intermediate in the gas-phase ligand metathesis WH(O)F3 + BH3 → WH2(O)F2 + BH2F, spin multiplicity 1, containing both the breaking and the forming bonds / ωB97X-V / W–F distance (bond broken in the reaction) 2.23 Å / Mayer bond order (MBO) of the W–F bond cleaved during the reaction 0.27 / B–H distance (bond broken in the reaction) 1.42 Å / Mayer bond order (MBO) of the B–H bond cleaved during the reaction 0.41 / W-H bond distance (bond that forms during the reaction) 1.83 Å / MBO of the W–H bond that forms in the reaction 0.54
transition structure for forming WOF3 and SiH3F from WOF4 and SiH3 by gas-phase abstraction, doublet reaction channel / ωB97X-D3(BJ) / distance between the W and F atoms of the bond being broken 2.00 Å / W-F Mayer bond order (breaking bond) 0.63 / Si-F distance (forming bond) 2.16 Å / Mayer bond order between the bond-forming Si and F atoms 0.29